According to GGA-PBEsol, hexagonal Zr4O2SbS (P-6m2) (on the lattice of Zr4C2SbS) has a D(E) averaged from about 0.2 eV below to about 0.2 eV above E_F of 0.664 states/eV per atom.

According to HSE, tetragonal InCuCo (I4mm) (at 4 GPa) has a D(E) averaged from about 0.2 eV below to about 0.2 eV above E_F of 0.260 states/eV per atom and a mean Fermi speed of 8.046 10⁵ m/s.

At the r²SCAN level, tetragonal Pt5LuAs (P4/mmm) shows a D(E) averaged from about 0.2 eV below to about 0.2 eV above E_F of 0.248 states/eV per atom, a VRH shear modulus G of 67.63 GPa, a Hill Young's modulus E_H of 182.4 GPa, a C11 of 275.9 GPa, a C12 of 181.1 GPa and a C13 of 148.7 GPa.

At the r²SCAN level, tetragonal AlCo3Nb2 (P4/mmm) (+3% biaxial strain in the (110) plane) shows a D(E) averaged from about 0.2 eV below to about 0.2 eV above E_F of 0.837 states/eV per atom, an energy relative to the unstrained structure of 17.58 meV per atom and a half-trace of the in-plane stress tensor (compression negative) of 7.153 GPa.

At the PBEsol+SOC level, BaCuSO6 (P312) shows a D(E) averaged from about 0.2 eV below to about 0.2 eV above E_F of 0.518 states/eV per atom, a max. atomic spin moment m_s of 0.342 μB and a largest absolute orbital contribution to an atom's magnetic moment of 0.021 μB.

At the r2SCAN+D3(BJ) level, rhombohedral In3Te4 (R-3m) (+3% uniaxial strain along [0001]) shows a D(E) averaged from about 0.2 eV below to about 0.2 eV above E_F of 0.189 states/eV per atom, an energy relative to the unstrained structure of 2.482 meV per atom and a uniaxial stress (tension positive) of 0.798 GPa.

According to GGA-PBEsol, tetragonal Zn3Ta2Hf (P4/mmm) has a D(E) averaged from about 0.2 eV below to about 0.2 eV above E_F of 0.487 states/eV per atom.

According to AM05, monoclinic Al2CuAg2 (C2/m) has a D(E) averaged from about 0.2 eV below to about 0.2 eV above E_F of 0.241 states/eV per atom.

According to rev-vdW-DF2, rhombohedral Ge2MnTe4 (R-3m) has a D(E) averaged from about 0.2 eV below to about 0.2 eV above E_F of 0.550 states/eV per atom, a spin polarisation near the Fermi level of 10.98 % and a max. atomic spin moment m_s of 3.171 μB.

At the WC level, hexagonal Al3AgNiPtZr3 (P-6) shows a D(E) averaged from about 0.2 eV below to about 0.2 eV above E_F of 0.636 states/eV per atom.

According to r²SCAN, orthorhombic BiEu2Sb2 (Immm) (+2% uniaxial strain along [010]) has a D(E) averaged from about 0.2 eV below to about 0.2 eV above E_F of 1.438 states/eV per atom, a spin polarisation near the Fermi level of 80.39 % and a max. atomic spin moment m_s of 6.463 μB.

According to HSE, In4PSb3 (R3m) (-0.75% uniaxial strain along [0001]) has a D(E) averaged from about 0.2 eV below to about 0.2 eV above E_F of 0.026 states/eV per atom.

At the PBEsol+SOC level, hexagonal NiY8 (P-62m) shows a D(E) averaged from about 0.2 eV below to about 0.2 eV above E_F of 1.274 states/eV per atom.

At the GGA-PBEsol level, orthorhombic In2BSbAs2 (Imm2) (+1% uniaxial strain along [100], other dimensions held) shows a D(E) averaged from about 0.2 eV below to about 0.2 eV above E_F of 0.152 states/eV per atom, an energy relative to the unstrained structure of 0.597 meV per atom and a uniaxial stress (tension positive) of 0.906 GPa.

At the r²SCAN level, tetragonal Al3Co4V (P4/mmm) shows a D(E) averaged from about 0.2 eV below to about 0.2 eV above E_F of 0.507 states/eV per atom, a spin polarisation near the Fermi level of 67.28 % and a max. atomic spin moment m_s of 1.078 μB.

At the r2SCAN+SOC level, rhombohedral CoPtO2 (R-3m) shows a D(E) averaged from about 0.2 eV below to about 0.2 eV above E_F of 0.113 states/eV per atom.